Calculated properties

1. ordered CsRbBa0.5Sr0.5ThO4 (space group No. 28), (100) facet: G₀W₀@r²SCAN, with the vacuum from r²SCAN electron affinity from one-shot GW -2.43 eV, G₀W₀ ionization energy (IE) of the lowest-energy facet 2.95 eV